{"formula": "monoclinic V₂Se₃", "sg": "C2/m, #12", "case": "nanosheet, N = 2 layers", "xc": "r2SCAN+D3(BJ)", "cleaving energy [J m⁻²]": 0.50}
{"formula": "monoclinic HfPtSe₂Te₂", "sg": "Cm, #8", "case": "nanosheet, layer number N = 1", "xc": "r2SCAN+D3(BJ)", "cleaving energy [J m⁻²]": 0.37}
{"formula": "monoclinic NbOBr₂", "sg": "C2, #5", "case": "nanosheet, layer number N = 1", "xc": "r2SCAN+D3(BJ)", "cleaving energy [J m⁻²]": 0.24}
{"formula": "trigonal H₂CoO₂", "sg": "P3̄m1, #164", "case": "nanosheet, N = 2 layers", "xc": "r2SCAN+rVV10", "cleaving energy [J m⁻²]": 0.72}
{"formula": "TaV3Te8", "sg": "R-3m", "case": "sheet, 1 layer", "xc": "r2SCAN+D3(BJ)", "remark": "doubtful: the cells may differ in a second way, such as a distortion that only some of them made, so their differences needn't come from the stated change", "cleaving energy [J m⁻²]": 0.40}
{"formula": "rhombohedral As", "case": "nanosheet, N = 3 layers", "xc": "rVV10", "cleaving energy [J m⁻²]": 0.61}
{"formula": "AlSCl", "sg": "P3m1", "case": "sheet, 1 layer", "xc": "PET-MAD-S 1.6+D3(BJ) (machine-learned potential)", "cleaving energy [J m⁻²]": 0.29}
{"formula": "ZrPt2Se5Te", "sg": "Cm", "case": "sheet, 3 layers", "xc": "r2SCAN+D3(BJ)", "cleaving energy [J m⁻²]": 0.40}
{"formula": "orthorhombic BiSbSe₃", "sg": "Pmn2₁, #31", "case": "nanosheet, N = 3 layers", "xc": "PET-OMat-S+D3(BJ) (machine-learned potential)", "cleaving energy [J m⁻²]": 0.57}
{"formula": "rhombohedral MgPSe₃", "sg": "R3̄, #148", "case": "nanosheet, layer number N = 1", "xc": "r2SCAN+D3(BJ)", "cleaving energy [J m⁻²]": 0.28}
{"formula": "Sb4S3Te3", "sg": "P2/m", "case": "sheet, 3 layers", "xc": "r2SCAN+D3(BJ)", "remark": "doubtful", "cleaving energy [J m⁻²]": 0.29}
{"formula": "monoclinic HfZrSe₃Te", "sg": "C2/m, #12", "case": "nanosheet, N = 2 layers", "xc": "PET-OMat-S+D3(BJ) (machine-learned potential)", "cleaving energy [J m⁻²]": 0.44}